Calculated properties

According to rev-vdW-DF2, cyclo[CCCHCHCH] adsorbed on Al-terminated Ni2Al3(10-11) has a shortest bond from adsorbate C to surface Al of 1.98 Å, a longest C-C bond length within the adsorbate of 1.46 Å and a C-H bond length within the adsorbate of 1.09 Å.